Computed values

crystal; symmetry; method; result
GeSb; Pmna; N12; density of states within about 0.4 eV of the Fermi energy 0.444 states/eV per atom
Ag₅Pt₂; I4/mmm; PBEsol; enthalpy of formation 0.01 eV/atom